r2SCAN+rVV10 gives Bi5FO7 (C2/m) a zz component of the F electric-field-gradient tensor in its principal axis system of 2.14 ×10²¹ V/m² and a quadrupole asymmetry parameter for fluorine of 0.25.